First-principles data

Within rev-vdW-DF2, SiBr* on the Si-terminated hexagonal MoSi$_{2}$(10-11) surface is found to have a shortest adsorbate-surface Si-Si bond length of 2.44 Å, a smallest bond length between Si of the adsorbate and Mo of the surface of 2.59 Å and a Si-Br bond length of the adsorbed species of 2.25 Å.
Within rev-vdW-DF2, adsorbed SiF on Si–Ti-terminated C54-TiSi$_{2}$(131) (lattice constants ordered a < b < c) (remark: some starts fell apart, so it may be short-lived) is found to have a shortest adsorbate-surface Si-Si bond length of 2.36 Å, a smallest bond length between Si of the adsorbate and Ti of the surface of 2.78 Å and a F-Si bond length of the adsorbed species of 1.63 Å.
Within rev-vdW-DF2, SiH$_{3}$SiH$_{2}$ on the Ni/Si-terminated NiSi(111) surface at an initial Si adatom coverage of 2.6 nm⁻² (surface cell area 1.16 nm²) is found to have a shortest adsorbate-surface Si-Si bond length of 2.36 Å, a longest Si–H bond in the adsorbed species of 1.50 Å and a Si–Si bond length in the adsorbate of 2.35 Å.
SiH$_{3}$SiH$_{2}$ on Si-terminated TaSi$_{2}$(10-12) was studied in rev-vdW-DF2, where its shortest adsorbate-surface Si-Si bond length equals 2.30 Å, its smallest bond length between Si of the adsorbate and Ta of the surface equals 2.61 Å, its smallest bond length between H of the adsorbate and Ta of the surface equals 1.88 Å, its longest Si–H bond in the adsorbed species equals 1.81 Å and its Si–Si bond length in the adsorbate equals 2.53 Å.